Computed values

* cubic Na7Cd (Fm-3m, cubic): isotropic Eliashberg theory in r2SCAN superconducting temperature by isotropic Eliashberg theory in r2SCAN, with any correction for spin-orbit coupling 0.3 K
* Ti3Al (P63/mmc): isotropic Eliashberg theory in r2SCAN superconducting temperature by isotropic Eliashberg theory in r2SCAN, with any correction for spin-orbit coupling 0.0 K